Calculated properties

When the neutral tellurium vacancy (next to 2 Bi and 1 Sb) in a sheet of BiSbTe$_3$ (20 atoms/cell) is calculated with SCAN (remark: doubtful), the calculated widest DOS gap near the Fermi level E$_F$ is 0.481 eV.
We ran DFT (LDA) on SnSi$_5$C$_6$ [P3m1] and found that its calculated widest DOS gap near the Fermi level E$_F$ is 0.813 eV and its calculated HOMO-LUMO gap is 0.813 eV.